{"formula": "reactant complex of the gas-phase ligand exchange Ru(EtCp)(dmpd) + Al(CH3)3 → Ru(dmpd)(CH3) + Al(EtCp)(CH3)2", "case": "singlet; dmpd: 2,4-dimethylpentadienyl", "xc": "PW6B95-D3(BJ)//ωB97X-D3(BJ)", "remark": "not checked against measurements", "enthalpy at 298 K relative to the separated reactants [kJ/mol]": -59.3}
{"formula": "Pt/a-ZrO2/Pt junction with (111)-oriented electrodes", "case": "Zr atom (bonded to 6 O at 2.04 to 2.45 Å and 1 Pt at 2.81 Å; 2.8 Å into the amorphous ZrO2 from the electrode's outer plane) in a stack", "xc": "LAK ΔSCF on r2SCAN geometries", "remark": "atoms' shifts narrowly missed their lab check; one small model of the interface; the shift's zero is unsure by a few tenths of an eV", "core-level Zr 3d binding-energy shift (relative to the mean line 3 to 5.5 Å from the metal in the amorphous ZrO2) [eV]": -0.06}
{"formula": "free-standing (100) slab of tetragonal (P42/nmc) Hf0.5Zr0.5O2 with 8 cation layers", "case": "indexed on a 3.6 × 3.6 × 5.2 Å cell, Hf and Zr in alternate planes, with 2 H2O taken up on each face per 37 Å² cell", "xc": "one-shot HSE06 on r2SCAN+rVV10 orbitals and geometries", "remark": "not checked against measurements; sensitive to the arrangement of H; the k-mesh can miss a band edge", "ionisation energy (mean of both faces) [eV]": 6.25, "electron affinity (mean of both faces) [eV]": 0.75, "calculated band gap (counting any surface states) [eV]": 5.50}
{"formula": "Co/Si-terminated CoSi(100) slab with C substituted for one of its top-layer Si atoms", "xc": "RPBE on rescaled rev-vdW-DF2 geometries", "remark": "the same calculation in rev-vdW-DF2 missed its lab check on pure metals", "segregation energy (from the like site 4.4 Å deep, negative if this site is favored) [eV]": -1.31}